Calculated properties

[r2SCAN+rVV10 with HSE06 band edges] Ia-3 Lu2O3(100) on I-4 ZnGa2S4(100): valence band discontinuity ΔEv (positive if higher in Lu2O3) = -1.08 eV, conduction band discontinuity ΔEc (positive if higher in Lu2O3) = 1.06 eV
[r2SCAN+rVV10 with HSE06 band edges] R-3m Ba3As2O8(01-12) on F-43m InSb(110): valence band discontinuity ΔEv (positive if higher in Ba3As2O8) = -3.34 eV, conduction band discontinuity ΔEc (positive if higher in Ba3As2O8) = 2.84 eV
[HSE06 hybrid DFT] tetragonal ZnSnP2(100)/cubic CdS(100) heterointerface, coincidence cell 2 (remark: not checked against measurements): valence band discontinuity ΔEv (positive if higher in ZnSnP2) = 0.73 eV, conduction band discontinuity ΔEc (positive if higher in ZnSnP2) = 0.34 eV
[r2SCAN+rVV10 with HSE06 band edges] hexagonal MoS2(0001)/cubic SrN2O6(111) heterointerface: valence band discontinuity ΔEv (positive if higher in MoS2) = 4.20 eV, conduction band discontinuity ΔEc (positive if higher in MoS2) = -0.13 eV
[r2SCAN+rVV10 with HSE06 band edges] cubic BeS(110)/cubic GeTe(110) heterointerface: valence band discontinuity ΔEv (positive if higher in BeS) = -2.55 eV, conduction band discontinuity ΔEc (positive if higher in BeS) = 1.25 eV
[HSE06 hybrid DFT] I-42d CuGaS2(110) on F-43m BeSe(110): valence band discontinuity ΔEv (positive if higher in CuGaS2) = 0.37 eV
[r2SCAN+rVV10 with HSE06 band edges] cubic C(111)/trigonal B2O3(01-11) heterointerface: valence band discontinuity ΔEv (positive if higher in C) = 1.62 eV, conduction band discontinuity ΔEc (positive if higher in C) = -1.59 eV
[r2SCAN+rVV10 with HSE06 band edges] orthorhombic SrZnO2(100)/monoclinic LuNbO4(010) heterointerface: valence band discontinuity ΔEv (positive if higher in SrZnO2) = 1.28 eV, conduction band discontinuity ΔEc (positive if higher in SrZnO2) = -0.07 eV
[r2SCAN+rVV10 with HSE06 band edges] tetragonal SnO2(110)/cubic GaP(110) heterointerface: valence band discontinuity ΔEv (positive if higher in SnO2) = -2.51 eV, conduction band discontinuity ΔEc (positive if higher in SnO2) = -1.87 eV
[r2SCAN+rVV10 with HSE06 band edges] monoclinic PbTi3O7(100)/cubic SiGe(110) heterointerface: valence band discontinuity ΔEv (positive if higher in PbTi3O7) = -2.06 eV, conduction band discontinuity ΔEc (positive if higher in PbTi3O7) = 0.22 eV
[r2SCAN+rVV10 with HSE06 band edges] R-3m Tl2O(0001) on P63mc InN(0001)A: valence band discontinuity ΔEv (positive if higher in Tl2O) = 0.33 eV, conduction band discontinuity ΔEc (positive if higher in Tl2O) = 0.61 eV
[r2SCAN+rVV10 with HSE06 band edges] hexagonal InGaO3(0001)/TiO2(110) (P42/mnm) heterointerface: valence band discontinuity ΔEv (positive if higher in InGaO3) = -0.38 eV, conduction band discontinuity ΔEc (positive if higher in InGaO3) = -0.45 eV
[r2SCAN+rVV10 with HSE06 band edges] trigonal ZrS2(0001)/rhombohedral Bi2GeTe4(0001) heterointerface: valence band discontinuity ΔEv (positive if higher in ZrS2) = -1.50 eV
[r2SCAN+rVV10 with HSE06 band edges] Fm-3m NdN(100) on Pmc21 AlGaN2(010) [wurtzite (10-10)] (remark: 4f levels left out): valence band discontinuity ΔEv (positive if higher in NdN) = 1.40 eV, conduction band discontinuity ΔEc (positive if higher in NdN) = -2.49 eV
[HSE06 hybrid DFT] tetragonal AgInS2(101)/chalcopyrite MgGeP2(101) heterointerface (remark: this method missed its lab check): valence band discontinuity ΔEv (positive if higher in AgInS2) = 0.04 eV, conduction band discontinuity ΔEc (positive if higher in AgInS2) = -0.58 eV
[r2SCAN+rVV10 with HSE06 band edges] tetragonal Ga2AsP(001) [zincblende (100)]/tetragonal BaWO4(001) heterointerface: valence band discontinuity ΔEv (positive if higher in Ga2AsP) = 4.48 eV, conduction band discontinuity ΔEc (positive if higher in Ga2AsP) = 0.03 eV